[DD-PBE0 on HSE06 geometries] HZO (space group #7), titanium–aluminum defect pair (Ti(Hf)–Al(Hf)), polar orthorhombic phase, Hf and Zr in alternate (001) planes, charge 0, spin 1/2, about C1 symmetry, nucleus: Zr with 7 O at 2.01 to 2.28 Å, 2.25 Å from the atom with the most spin (remark: a lower, rearranged state exists; the isotropic part is numerically unsure by about 3 MHz; the isotropic part lacks core polarization): ⁹¹Zr Fermi contact term A_iso = 5.02 MHz
[hybrid DFT (HSE06)] monoclinic ZrO2 (space group P21/c), Be on Zr's site, charge -1, spin 1/2, about C1 symmetry, nucleus: Zr with 7 O at 2.03 to 2.29 Å, 4.25 Å from the atom with the most spin (remark: this charge is never the stable one; the isotropic part is numerically unsure by about 3 MHz; the isotropic part lacks core polarization): ⁹¹Zr Fermi contact term A_iso = -25.4 MHz